Computed values

At the DFT (PBEsol) level, C substituting for Ga (site 2 of 2) in β-Ga2Se3 (Cc) (1 in 12) shows a net spin magnetisation per cell of 1 μ_B and a maximum local spin moment of 0.385 μ_B.